Simulation summary

formula & system & theory & remark & bonded C–O distance [Å] & C-C bond length (min) [Å] & longest C–C bond length [Å] & bond length from adsorbate C to surface C [Å] & perpendicular height above the outermost heavy atom of the adsorbate-free substrate [Å] \\
\hline
CH3-terminated amorphous SiO2 (4.1 Si-CH3 nm⁻²) & C atom (in C11H20O2; bonded to O and 2 C, and to C of the surface) of reacted 2,2,6,6-tetramethyl-3,5-heptanedione (enol) (turned into C12H23O2 (with CH3 from the slab, on Si)), adsorbate coverage of 0.34 per nm² & r²SCAN+rVV10 & one small patch, and a learned potential made the glass; other products may be lower & 1.45 & 1.51 & 1.57 & 1.52 & 0.5 \\